Computed values

[DFT-PBE] monoclinic LaLuTa₂O₈ [C2, no. 5], -1% biaxial strain in the (001) plane: E(ε) − E(0) = 1.827 meV/atom, average in-plane stress (tensile positive) = -2.068 GPa
[DFT (r2SCAN)] tetragonal Ba₃Zr₂TiO₉ [P4/mmm, no. 123], -0.5% uniaxial strain along [110]: E(ε) − E(0) = 0.339 meV/atom, stress along the uniaxial loading direction (positive for tension) = -1.290 GPa
[DFT-PBE] GeBi₂Te₄, freestanding sheet, -0.5% biaxial strain in its plane: E(ε) − E(0) = 0.427 meV/atom, avg. in-plane σ2D (tension > 0) = -0.519 N/m
[DFT-PBEsol] cinnabar-type HgTe, -2% biaxial strain in the (0001) plane: E(ε) − E(0) = 3.254 meV/atom, average in-plane stress (tensile positive) = -0.936 GPa
[DFT-PBEsol] orthorhombic MnCoNi₂ [Pmm2, no. 25], -4.5% biaxial strain in the (001) plane (remark: doubtful): E(ε) − E(0) = 45.33 meV/atom
[rigid-ion Morse (force field)] rhombohedral NiTiO₃ [R3c, no. 161], +2% biaxial strain in the (0001) plane, other dimensions held: E(ε) − E(0) = 11.82 meV/atom, average in-plane stress (tensile positive) = 8.889 GPa
[EAM (force field)] eta2-AlCu, +1.2% biaxial strain in the (100) plane: E(ε) − E(0) = 2.699 meV/atom, average in-plane stress (tensile positive) = 2.636 GPa
[CHGNet 0.3.0 (machine-learned potential)] TaNb2VO10 [Pm], -1% uniaxial strain along [100]: E(ε) − E(0) = 0.512 meV/atom, stress along the uniaxial loading direction (positive for tension) = -1.193 GPa
[PET-OMAD-S (machine-learned potential)] orthorhombic PbSnF₄ [C222₁, no. 20], -1% biaxial strain in the (010) plane: E(ε) − E(0) = 1.005 meV/atom, average in-plane stress (tensile positive) = -0.934 GPa
[PET-OMat-S (machine-learned potential)] trigonal Ga₂CO [P3m1, no. 156], -1.5% uniaxial strain along [11-20], other dimensions held: E(ε) − E(0) = 2.267 meV/atom, stress along the uniaxial loading direction (positive for tension) = -3.919 GPa
[MACE-MPA-0 (machine-learned potential)] tetragonal LiAgClBr [P4/mmm, no. 123], -2.4% biaxial strain in the (100) plane: E(ε) − E(0) = 3.679 meV/atom, average in-plane stress (tensile positive) = -1.121 GPa
[DFT-PBEsol] trigonal ordered Cd₀.₅Zn₀.₅Te [P3m1, no. 156], -3% biaxial strain in the (0001) plane: E(ε) − E(0) = 15.74 meV/atom, average in-plane stress (tensile positive) = -2.744 GPa
[DFT-PBE] orthorhombic W₂ReO₉ [Cmmm, no. 65], +1.5% uniaxial strain along [100], other dimensions held: E(ε) − E(0) = 3.460 meV/atom, stress along the uniaxial loading direction (positive for tension) = 5.696 GPa
[GFN1-xTB (tight binding)] willemite-II Si₃N₄, -1.2% uniaxial strain along [111]: E(ε) − E(0) = 1.543 meV/atom, stress along the uniaxial loading direction (positive for tension) = -3.970 GPa
[PET-OMAD-S+D3(BJ) (machine-learned potential)] rhombohedral GeSc₂TiO₆ [R3, no. 146], +1% biaxial strain in the (0001) plane: E(ε) − E(0) = 1.855 meV/atom, average in-plane stress (tensile positive) = 2.653 GPa
[SevenNet-l3i5+D3(BJ) (machine-learned potential)] trigonal In₄Ga₄SSe₇ [P3m1, no. 156], +1.5% biaxial strain in the (0001) plane, other dimensions held: E(ε) − E(0) = 3.594 meV/atom, average in-plane stress (tensile positive) = 1.387 GPa